Computed values

1. trigonal CuAsS in P3̄m1: DFT-PBEsol (remark: without LO-TO splitting) highest Γ-point phonon frequency 352 cm⁻¹
2. monoclinic Sr₆Bi₃IBr₂ in C2/m, biaxial ε∥ = +3%, (001) plane: DFT-HSE06 (remark: without LO-TO splitting) highest Γ-point phonon frequency 127 cm⁻¹
3. rhombohedral Ca₂PCl in R3̄m: DFT (LDA) (remark: without LO-TO splitting) highest Γ-point phonon frequency 284 cm⁻¹
4. tetragonal SrZn₂GaSi in I4mm: DFT-PBEsol (remark: without LO-TO splitting) highest Γ-point phonon frequency 320 cm⁻¹
5. PtSi in P4/nmm: DFT-PBEsol (remark: without LO-TO splitting) highest Γ-point phonon frequency 392 cm⁻¹
6. cubic MgLaScIn in F4̄3m: AM05 (remark: without LO-TO splitting) highest Γ-point phonon frequency 216 cm⁻¹
7. tetragonal InAsS₄ in I4̄: PET-MAD-S 1.6+D3(BJ) (machine-learned potential) (remark: without LO-TO splitting) highest Γ-point phonon frequency 415 cm⁻¹
8. Ca2ScC3 in Immm: DFT-PBEsol (remark: without LO-TO splitting) highest Γ-point phonon frequency 1382 cm⁻¹